{"compound": "cubic Si₈C₇Ge", "space_group": "F4̄3m", "method": "HSE06 hybrid DFT", "computed E_gap (HOMO-LUMO) [eV]": 0.000}
{"compound": "rhombohedral In₃Ga₄P₄As₃", "space_group": "R3m", "system": "Vac_P× center (next to 3 Ga and 1 In), 42-site supercell", "method": "DFT-LDA", "computed E_gap (HOMO-LUMO) [eV]": 0.000}
{"compound": "rhombohedral BaTiO₃", "space_group": "R3m", "system": "Cr_Ti center, 25% Cr-doped", "method": "r2SCAN meta-GGA", "remark": "doubtful", "computed E_gap (HOMO-LUMO) [eV]": 0.731}
{"compound": "hexagonal MgMoN₂", "space_group": "P6₃/mmc", "system": "Fe_Mo center, on 1 of 8 sublattice sites", "method": "DD-RSH-CAM", "remark": "doubtful: the moment doesn't fit the electron count, so bands are partly filled on this k-mesh", "computed E_gap (HOMO-LUMO) [eV]": 0.000, "net spin magnetic moment per cell [Bohr magnetons]": 2.222, "largest on-site spin moment [Bohr magnetons]": 4.009}